DFT results

PtYMg₅ in No. 63, Zn substituting for Pt, 1/6 substitution
functional: r²SCAN
N(E) within ~0.4 eV of EF: 0.459 states/eV per atom

AlCo₅NbTi in No. 123, neutral Nb-on-Al antisite, periodic cell with 32 atoms
functional: GGA-PBEsol
N(E) within ~0.4 eV of EF: 0.794 states/eV per atom
degree of spin polarisation around EF: -4.34 %
net μ_spin per cell: 1.061 Bohr magnetons
largest atomic spin magnetic moment: 0.172 Bohr magnetons

Cr₃Si in No. 223
functional: GGA-PBEsol
N(E) within ~0.4 eV of EF: 0.680 states/eV per atom

LaRuIrAsP in C2221
functional: GGA-PBEsol
N(E) within ~0.4 eV of EF: 0.528 states/eV per atom

LaRu2Sb2 in Fmmm
functional: HSE
N(E) within ~0.4 eV of EF: 0.321 states/eV per atom

C15 Fe₂Yb
functional: r²SCAN
N(E) within ~0.4 eV of EF: 2.382 states/eV per atom
degree of spin polarisation around EF: -82.65 %
largest atomic spin magnetic moment: 2.618 Bohr magnetons

Au₂Sb in No. 194
functional: GGA-PBEsol
N(E) within ~0.4 eV of EF: 0.376 states/eV per atom

YB6 in Pm-3m
functional: OFR2
N(E) within ~0.4 eV of EF: 0.121 states/eV per atom

cubic SnNb₃, As substituting for Nb, 1/24 substitution
functional: HSE
N(E) within ~0.4 eV of EF: 0.678 states/eV per atom

Ag3Cu2InSn2 in Pm, Cd substituting for Ag (next to 2 Ag, 4 Cu, 2 In and 3 Sn), 1 in 12
functional: optB88-vdW
N(E) within ~0.4 eV of EF: 0.326 states/eV per atom

Sc4PdGa3 in Pmm2, neutral C interstitial, 32-atom cell
functional: GAM
N(E) within ~0.4 eV of EF: 0.787 states/eV per atom

Fe₆YSi₆ in No. 191, Ge substituting for Si (site 2 of 3), 1/18 substitution
functional: r²SCAN
N(E) within ~0.4 eV of EF: 0.466 states/eV per atom
degree of spin polarisation around EF: -16.06 %
net μ_spin per cell: 36.17 Bohr magnetons
largest atomic spin magnetic moment: 2.275 Bohr magnetons

CrCuAl2 in P4/mmm, neutral Al-on-Cr antisite, 32-atom cell
functional: r2SCAN+rVV10
N(E) within ~0.4 eV of EF: 0.424 states/eV per atom
degree of spin polarisation around EF: 7.35 %
net μ_spin per cell: 18.28 Bohr magnetons
largest atomic spin magnetic moment: 2.762 Bohr magnetons

NbTi₂CN₂ in No. 139, neutral C-site vacancy, periodic cell with 30 atoms
functional: OFR2
N(E) within ~0.4 eV of EF: 0.409 states/eV per atom

Zn₂CuPd₉ in No. 123, Ga substituting for Zn, 1/8 substitution
functional: optB88-vdW
N(E) within ~0.4 eV of EF: 0.838 states/eV per atom

SrCa3Zn2 in P4mm, Cu substituting for Zn (next to 4 Ca and 4 Sr), 1 in 8
functional: OFR2
N(E) within ~0.4 eV of EF: 0.839 states/eV per atom

ZnSr₂Ba in No. 12, Mg substituting for Zn, 1/8 substitution
functional: r²SCAN
N(E) within ~0.4 eV of EF: 0.983 states/eV per atom

C54 TiSi₂ in No. 70, Pd substituting for Si, 1/24 substitution
functional: HSE
N(E) within ~0.4 eV of EF: 0.339 states/eV per atom

Ga₅Zn₃ in No. 166, neutral Zn-site vacancy, periodic cell with 32 atoms
functional: HISS
remark: doubtful
N(E) within ~0.4 eV of EF: 0.316 states/eV per atom

SnGe4C in Cm, In substituting for Ge (next to 1 C), 6.25% In
functional: r²SCAN
N(E) within ~0.4 eV of EF: 0.122 states/eV per atom

Mo3Ir in Pm-3n
functional: HSE
N(E) within ~0.4 eV of EF: 0.921 states/eV per atom

Co₄RhTi in No. 216, neutral Rh-site vacancy, periodic cell with 24 atoms
functional: r²SCAN
remark: doubtful
N(E) within ~0.4 eV of EF: 0.932 states/eV per atom
degree of spin polarisation around EF: -61.21 %
net μ_spin per cell: 25.16 Bohr magnetons
largest atomic spin magnetic moment: 1.800 Bohr magnetons

La2AsSe in P4/mmm, P substituting for Se, 1 in 8
functional: HSEsol
N(E) within ~0.4 eV of EF: 0.286 states/eV per atom

Al₉Cu₂Ni₂Pt₂ in No. 164, Zn substituting for Al (next to 6 Ni), 1/27 substitution
functional: HSE
N(E) within ~0.4 eV of EF: 0.181 states/eV per atom